Calculations on an O atom (bonded to 2 Ga and 1 Zn; 3.37 Å from the defect) at interstitial H (charge -1; as H on metal; nearest metals Ga at 1.5 Å, Zn at 2.3 Å, Ga at 3.1 Å, Ga at 3.2 Å and Ga at 3.2 Å) in amorphous In-Ga-Zn oxide (In:Ga:Zn = 1:2:1) with LAK on r2SCAN geometries (remark: such values missed their lab check; a learned potential made the glass; usually not the lowest form at this charge) yield a quadrupole coupling C_Q of ¹⁷O of -3.30 MHz.

With LAK on r2SCAN geometries, we obtain for an O atom (bonded to 1 Ga and 3 Zn; 3.34 Å from the defect) at interstitial H (charge -1; as H on metal; nearest metals Zn at 1.7 Å, Zn at 1.8 Å, Zn at 2.9 Å, Zn at 3.0 Å and Ga at 3.1 Å) in a-Ga-Zn-O (cation ratio Ga:Zn = 1:5) (remark: such values missed their lab check; a learned potential made the glass; usually not the lowest form at this charge) a quadrupole coupling C_Q of ¹⁷O of -2.29 MHz.